Ti-Mo-Pd compound Ti5MoPd4 (space group P4/mmm, tetragonal) by r²SCAN => average QTAIM atomic volume of Ti 10.5 Å³, average QTAIM atomic volume of Mo 21.1 Å³, average QTAIM atomic volume of Pd 20.8 Å³
Co2FeF8 (space group Fmm2) by r²SCAN+U => average QTAIM atomic volume of Co 8.2 Å³, average QTAIM atomic volume of Fe 7.4 Å³, average QTAIM atomic volume of F 12.0 Å³
TlPbYBr6 (thallium lead yttrium bromide) (space group P-31c, trigonal) by r²SCAN+rVV10 => average QTAIM atomic volume of Tl 33.2 Å³, average QTAIM atomic volume of Pb 25.4 Å³, average QTAIM atomic volume of Y 14.8 Å³, average QTAIM atomic volume of Br 41.7 Å³
Li5AlS4 (lithium aluminum sulfide) (space group P21/m, monoclinic) by r²SCAN => average QTAIM atomic volume of Li 3.7 Å³, average QTAIM atomic volume of Al 5.0 Å³, average QTAIM atomic volume of S 35.8 Å³
La2ScPt3Si4 (lanthanum scandium platinum silicide) (space group P-4m2, tetragonal) by r²SCAN => average QTAIM atomic volume of La 20.9 Å³, average QTAIM atomic volume of Sc 11.1 Å³, average QTAIM atomic volume of Pt 25.2 Å³, average QTAIM atomic volume of Si 16.0 Å³
CrU2S6 (chromium uranium sulfide) (space group P21/c, monoclinic) by r²SCAN => average QTAIM atomic volume of Cr 9.2 Å³, average QTAIM atomic volume of U 18.2 Å³, average QTAIM atomic volume of S 22.9 Å³
YMnW2O8 (yttrium manganese tungsten oxide) (space group P1, triclinic) by r²SCAN+U => average QTAIM atomic volume of Y 12.2 Å³, average QTAIM atomic volume of Mn 11.3 Å³, average QTAIM atomic volume of W 9.5 Å³, average QTAIM atomic volume of O 13.5 Å³
HfNi9Ga2 (space group P4/mmm) by r²SCAN => average QTAIM atomic volume of Hf 11.7 Å³, average QTAIM atomic volume of Ni 11.7 Å³, average QTAIM atomic volume of Ga 11.1 Å³